Relaxed structures from a DFT study of these cases:
- cleavage on the (100) plane of Rh2Si (Pnma); Co2Si-type structure, axes b < a < c
- the (100) surface of Rh2Si (Pnma); Co2Si-type structure, axes b < a < c, cut between atomic planes 0.72 Å apart, with Rh outermost on both sides

They can include metastable forms, forms that only their symmetry keeps from distorting, and reference structures, such as a clean host or a free molecule. Many lattices were held, and may come from another functional. Learned potentials proposed many of the starting structures, and made any amorphous part.

A slab (24 Rh and 12 Si atoms), relaxed in r2SCAN with the first 10 atoms held:
36
Lattice="3.9216 0 0 0 7.359 0 0 0 28.6" pbc="T T F"
Rh 2.941 6.845 12.434
Si 2.941 4.464 12.791
Si 0.98 0.784 13.078
Rh 0.98 3.166 13.435
Rh 0.98 5.919 14.155
Rh 2.941 1.44 14.447
Rh 2.941 4.193 15.166
Si 2.941 6.575 15.524
Si 0.98 2.895 15.81
Rh 0.98 0.514 16.167
Rh 2.941 2.193 6.443
Rh 2.941 6.843 7.032
Si 0.98 0.886 7.368
Si 2.941 4.475 7.356
Rh 0.98 3.234 8.03
Rh 0.98 5.912 8.683
Rh 2.941 1.435 8.976
Rh 2.941 4.19 9.738
Si 2.941 6.594 10.027
Si 0.98 2.883 10.378
Rh 0.98 0.509 10.711
Rh 0.98 5.12 11.438
Rh 2.941 2.232 11.733
Rh 0.98 5.127 16.868
Rh 2.941 2.239 17.163
Rh 2.941 6.85 17.891
Si 2.941 4.476 18.223
Si 0.98 0.766 18.574
Rh 0.98 3.169 18.864
Rh 0.98 5.924 19.625
Rh 2.941 1.447 19.918
Rh 2.941 4.125 20.571
Si 0.98 2.884 21.245
Si 2.941 6.473 21.233
Rh 0.98 0.516 21.569
Rh 0.98 5.166 22.159

A slab (24 Rh and 12 Si atoms), relaxed in r2SCAN with the first 10 atoms held:
36
Lattice="3.9216 0 0 0 7.359 0 0 0 29.2" pbc="T T F"
Rh 2.941 4.193 12.726
Si 2.941 6.575 13.083
Si 0.98 2.895 13.369
Rh 0.98 0.514 13.727
Rh 0.98 5.12 14.447
Rh 2.941 2.239 14.738
Rh 2.941 6.845 15.458
Si 2.941 4.464 15.815
Si 0.98 0.784 16.102
Rh 0.98 3.166 16.459
Rh 0.98 5.772 6.488
Rh 2.941 4.158 7.444
Si 2.941 6.597 7.575
Si 0.98 2.925 7.976
Rh 0.98 0.555 8.203
Rh 0.98 5.14 9.052
Rh 2.941 2.192 9.304
Rh 2.941 6.839 9.974
Si 2.941 4.442 10.337
Si 0.98 0.783 10.584
Rh 0.98 3.151 10.993
Rh 0.98 5.935 11.714
Rh 2.941 1.419 11.994
Rh 0.98 5.94 17.191
Rh 2.941 1.424 17.471
Rh 2.941 4.208 18.192
Si 2.941 6.576 18.601
Si 0.98 2.917 18.847
Rh 0.98 0.52 19.211
Rh 0.98 5.167 19.881
Rh 2.941 2.219 20.133
Rh 2.941 6.804 20.982
Si 2.941 4.434 21.209
Si 0.98 0.762 21.61
Rh 0.98 3.201 21.741
Rh 2.941 1.587 22.697

A slab (24 Rh and 12 Si atoms), relaxed in r2SCAN with the first 10 atoms held:
36
Lattice="3.9216 0 0 0 7.359 0 0 0 28.2" pbc="T T F"
Si 2.941 6.575 12.072
Si 0.98 2.895 12.358
Rh 0.98 0.514 12.715
Rh 0.98 5.12 13.435
Rh 2.941 2.239 13.727
Rh 2.941 6.845 14.447
Si 2.941 4.464 14.804
Si 0.98 0.784 15.09
Rh 0.98 3.166 15.447
Rh 0.98 5.919 16.167
Rh 2.941 4.095 6.284
Si 2.941 6.356 6.801
Si 0.98 2.927 7.031
Rh 0.98 0.448 7.226
Rh 0.98 5.151 7.958
Rh 2.941 2.185 8.249
Rh 2.941 6.83 9.072
Si 2.941 4.432 9.348
Si 0.98 0.785 9.595
Rh 0.98 3.156 9.954
Rh 0.98 5.905 10.721
Rh 2.941 1.445 11.006
Rh 2.941 4.186 11.726
Rh 2.941 1.425 16.444
Rh 2.941 4.197 17.169
Si 2.941 6.561 17.522
Si 0.98 2.959 17.875
Rh 0.98 0.519 18.2
Rh 0.98 5.185 18.862
Rh 2.941 2.207 19.082
Rh 2.941 6.809 19.874
Si 0.98 0.67 20.649
Rh 0.98 3.166 20.598
Si 2.941 4.544 20.743
Rh 0.98 5.8 21.511
Rh 2.941 1.56 21.643
